DFT results

Formula & System & Functional & Remark & QCC C_Q for In-115 [MHz] \\
\hline
amorphous InGaZnO$_4$ & In atom (bonded to 6 O; 3.84 Å from the defect) at an O vacancy holding two H (charge 0; as two H on metals; the missing O was bonded to 2 In and 1 Ga; nearest metals In at 2.0 Å, Ga at 2.0 Å, In at 2.9 Å, Ga at 3.6 Å and Ga at 3.9 Å) & LAK on r2SCAN geometries & such values missed their lab check, which had only other elements; a learned potential made the glass; includes a lasting rearrangement of the glass & 277 \\